{"compound": "MoC", "space_group": "Fm-3m", "system": "in the unit cell of VC", "method": "AM05", "density of states within about 0.2 eV of the Fermi energy [states/eV per atom]": 0.501}